Computed values

| Formula | Space group | Case | Functional | Remark | Result |
|---|---|---|---|---|---|
| Ag(111) (Fm3̄m)/BaTe(100) (Fm3̄m) | - | - | r2SCAN+rVV10 with HSE06 band edges | this method failed a lab check: a barrier's change between two metals on one substrate | electron Schottky barrier 0.478 eV; hole Schottky barrier 1.57 eV |
| Mg₃PN | Pm3̄m | - | DFT-r2SCAN | - | theoretical minimum direct energy gap 2.20 eV |
| 1L-PtSe₂/1L-MoSTe | - | - | r2SCAN+rVV10 with HSE06 band edges | this method failed a lab check: barrier for holes | barrier height for holes going from MoSTe to PtSe₂ 0.916 eV |
| MgAu(100) (Pm3̄m)/AlGaN₂(010) (Pmc2₁) [wurtzite (10-10)] | - | - | r2SCAN+rVV10 with HSE06 band edges | this method failed a lab check: a barrier's change between two metals on one substrate | electron Schottky barrier 1.82 eV; hole Schottky barrier 2.57 eV |
| Pm-3m SrZrO3(100) on F-43m GaAs(100), fit 2 | - | - | r2SCAN+rVV10 with HSE06 band edges | - | barrier height for holes going from SrZrO₃ to GaAs -2.14 eV; barrier height for electrons going from GaAs to SrZrO₃ 1.40 eV |
| yttrium rhodium germanide (YRh₆Ge₄) | P6̄m2 | - | DFT-r2SCAN | - | shear modulus μ 83 GPa; E-modulus 218 GPa |
| Hf(101̄0) (P6₃/mmc)/AlGaN₂(010) (Pmc2₁) [wurtzite (10-10)] interface | - | - | r2SCAN+rVV10 | - | shortest interatomic distance across the interface 2.02 Å; interface dipole -0.494 eV |
| RuAl(110)/1L WSi₂N₄ contact | - | - | r2SCAN+rVV10 | - | unrelaxed work of adhesion 0.415 J m⁻²; equilibrium interlayer distance d_eq 3.33 Å; contact work function 4.88 eV; vacuum level with the sheet relative to that without it -0.776 eV |
| RuAl(111) (Pm3̄m)/KI(100) (Fm3̄m) interface, coincidence cell 2 | - | - | r2SCAN+rVV10 | this method failed a lab check: work of separation | work of interfacial separation 0.757 J m⁻² |
| AlSbO₄ | I4₁md | partner: Ag(001) | DFT-r2SCAN | - | r2SCAN work of adhesion to Ag(001) 0.81 J m⁻² |
| PtCoO₂(011̄2) (R3̄m)/AgInS₂(101) (I4̄2d) interface | - | - | r2SCAN+rVV10 | - | shortest interatomic distance across the interface 2.14 Å; interface dipole 0.171 eV |
| SmRh(111) (Pm3̄m)/AlSb(111)B (F4̄3m) interface, coincidence cell 2 | - | - | r2SCAN+rVV10 | this method failed a lab check: work of separation | work of interfacial separation 2.72 J m⁻² |
| Fm-3m Co2MnSi(110) on Pnma CaZrO3(001), fit 2 | - | - | r2SCAN+rVV10 | this method failed a lab check: work of separation | work of interfacial separation 1.54 J m⁻² |
| vanadium copper boride (V₅CuB₆) | Amm2 | - | DFT-r2SCAN | - | V/N 9.0 Å³/atom |
| BeF₂(101̄0) (P3₁21)/SiO₂(100) (P4₁2₁2) interface | - | - | r2SCAN+rVV10 with HSE06 band edges | - | barrier height for holes going from BeF₂ to SiO₂ -2.00 eV; barrier height for electrons going from SiO₂ to BeF₂ 1.51 eV |
| MgF₂(101) (P4₂/mnm)/Te₂O₅(001) (P2₁) interface | - | - | r2SCAN+rVV10 with HSE06 band edges | - | barrier height for holes going from MgF₂ to Te₂O₅ -2.33 eV; barrier height for electrons going from Te₂O₅ to MgF₂ 3.97 eV |